Simulation summary

PuCdRb₂O₆ (space group No. 225) by r²SCAN -> net magnetic moment 0.20 μB per atom
RhZnTeO₆ (space group No. 163) by r²SCAN -> net magnetic moment 0.11 μB per atom
Ga₂MnSe₄ (space group No. 82) by r²SCAN -> net magnetic moment 0.00 μB per atom
CoCs₂O₃ (space group No. 64) by r2SCAN+U -> net magnetic moment 0.00 μB per atom
Np₃LiNa₂Se₆ (space group No. 12) by r2SCAN+rVV10 -> net magnetic moment 1.00 μB per atom
MgMn₂P₂O₈ (space group No. 5) by r2SCAN+U -> net magnetic moment 0.00 μB per atom
TiCr₂Rb₂Te₆ (space group No. 12) by r2SCAN+rVV10 -> net magnetic moment 0.55 μB per atom
V2Ru5As (space group Pbam) by r²SCAN -> net magnetic moment 0.00 μB per atom